DFT results

With sX-LDA, we obtain for the (11-20) surface plane of Rb2LiAlF6 (rubidium lithium aluminum fluoride) in P-3m1 (5.9 Å slab) a calculated smallest valence-to-conduction band gap at the same k-point of 8.024 eV.
With HSE06, we obtain for the (001) surface of K2CdGeSe4 in I-42m (13.6 Å film) a calculated smallest valence-to-conduction band gap at the same k-point of 0.637 eV.
With r²SCAN-L, we obtain for the (010) surface of Hg2Zn2STe3 in Cm (10.8 Å film) a calculated smallest valence-to-conduction band gap at the same k-point of 1.117 eV.
Calculations on the (100) surface plane of BeCd3Te4 (beryllium cadmium telluride) in I-42m (9.4 Å slab) with HSE06 yield a calculated smallest valence-to-conduction band gap at the same k-point of 1.393 eV.